Calculated properties

## Cu(dmap)2 + H → Cu(CH$_{3}$N(CH$_{3}$)CH$_{2}$CH(CH$_{2}$)O)(dmap) + H$_{2}$ (abstraction, gas phase), dmap: 1-dimethylamino-2-propoxide
ωB97M-V on a saddle from the learned potential OrbMol-v2 results
remark: not checked against measurements; DFT didn't confirm this saddle
relative electronic energy ΔE of the singlet TS (separated reactants as zero): 170.3 kJ mol⁻¹

## rock salt MgO, boron dopant on a magnesium site adjacent to a scandium dopant on a magnesium site, charge -1, spin 1/2, about Cs symmetry, nucleus: Mg with 6 O at 2.01 to 2.40 Å and 1 B at 2.33 Å, 2.33 Å from the atom with the most spin, mean of 2 alike
PBEsol on HSE06 geometries results
remark: the isotropic part lacks core polarization
²⁵Mg Fermi contact term a$_{iso}$: -3.87 MHz
b(²⁵Mg) = (A∥ − a)/2: -0.60 MHz

## amorphous Ta2O5 with 4.7 OH per nm², etch step *Ta + *OH + HCl(g) + H2O(g) → *Ta-Cl + H2O(g) + H2O(g) (HCl turning OH into H2O, with H2O as the proton's relay), at a site with one Ta that starts bonded to O at 1.90, O at 1.90, O at 1.90, O at 2.04, O at 2.09 and O at 2.10 Å, 1.27 nm² cell
r2SCAN+rVV10 results
remark: not checked against measurements; a higher saddle may lie on the way; one patch of a glass that a learned potential made; the saddle covers only a later part of the step; the surface is metastable, as it has a lower form
energy barrier from the adsorbed reactants to the transition state: 0.12 eV
ΔE$_{TS}$ vs. isolated reactants: -1.11 eV

## a-InGaZnO (In:Ga:Zn = 5:1:6), O atom (bonded to 1 In and 3 Zn; 3.43 Å from the defect) at an O vacancy (charge +2; the missing O was bonded to 4 Zn; nearest metals Zn at 2.0 Å, Zn at 2.1 Å, Zn at 2.1 Å, Zn at 2.3 Å and Ga at 3.3 Å)
HSE06 on r2SCAN geometries results
remark: such values missed their lab check; a learned potential made the glass; the sign means little, as η is near 1
¹⁷O QCC (C_Q): 1.56 MHz

## zinc blende GaAs, antisite gallium on the arsenic sublattice adjacent to antisite gallium on the arsenic sublattice, charge -1, spin 1/2, about C1 symmetry, nucleus: As with 4 Ga at 2.45 to 2.49 Å, 4.14 Å from the atom with the most spin
r2SCAN on HSE06 geometries results
remark: sensitive to the k-mesh; the isotropic part lacks core polarization; in a test radical the isotropic part was over 25% off the all-electron value
A$_{iso}$(⁷⁵As): 33.9 MHz
⁷⁵As anisotropic HFCC (A∥ − A$_{iso}$)/2: 16.3 MHz

## hydroxylated monoclinic HfO2(-111), with 2.3 terminal OH and 2.3 bridging OH per nm², reaction OH* + NH3 → NH2* + H2O (surface group's replacement), 1.31 nm² cell
r2SCAN+rVV10 results
final-state Hf–N bond length (new bond): 2.07 Å

## H/Si(100)-(2×1) with one H at each end of every dimer, reaction Si-H* + Zr(NEtMe)4 → Si-NEtMe* + ZrH(NEtMe)3 (ligand's swap with surface hydrogen), calculated in a cell of 1.18 square nanometers
rev-vdW-DF2//r2SCAN+rVV10 results
remark: not checked against measurements; the saddle covers only part of the step
overall kinetic barrier (largest E$_{later}$ − E$_{earlier}$ over all pairs of states, counting desorption): 1.26 eV

## TaTiN$_{2}$ (space group I4$_{1}$/amd), F at a vacancy trap on the Ta sublattice, F next to 6 N, 2 Ta and 1 Ti, with one Ti shifted from its own site onto an Ta site
r2SCAN+rVV10 on rescaled r2SCAN geometries results
remark: not checked against measurements; the real crystal is probably full of vacancies, unlike this ideal one; the lone vacancy reconstructs, with one Ti atom moved from its own site to a site of Ta
interstitial F–vacancy binding energy without zero-point correction (positive = attractive): 1.67 eV
vacancy trap binding energy for the fluorine interstitial (attraction positive, r2SCAN ZPVE included): 1.67 eV

## a-In-Ga-O (cation ratio In:Ga = 1:5), O atom (bonded to 2 In and 2 Ga at 1.91 to 2.41 Å), quenched sample no. 4, free of defects
r2SCAN results
remark: such values missed their lab check; a learned potential made the glass; the sign means little, as η is near 1
¹⁷O QCC (C_Q): -1.86 MHz
electric field gradient asymmetry parameter: 0.96

## galena (PbS) (space group Fm-3m), tungsten in an interstitial position
G0W0 from r2SCAN + r2SCAN+rVV10 relaxation energies results
remark: a lower state may be missing; spin-orbit coupling matters here, and is left out; less sure for a partly filled d or f shell; a charge may not be stable; an unsure finite-size correction; not converged with the cell's size; not checked against measurements
E(+6/+5) - E$_{VBM}$: 0.23 eV

## w-AlN, antimony dopant on a nitrogen site, charge -1, spin 1/2, about Cs symmetry, nucleus: Sb with 4 Al at 2.36 to 2.41 Å, part of the defect, 2.41 Å from the atom with the most spin
DD-PBE0 on HSE06 geometries results
Voronoi spin population of the atom: 0.000 electrons

## intermediate of the gas-phase ligand exchange Ni(CH2CHCH2)Cp + BCl3 → NiCpCl + BCl2CH2CHCH2, spin multiplicity 1, containing both the breaking and the forming bonds
ωB97X-D3(BJ) results
ΔS with respect to the free reactants at 298 K and 1 bar: -180.3 J/(mol K)
Σq_Hirshfeld (atoms of reactant 1): 0.31 e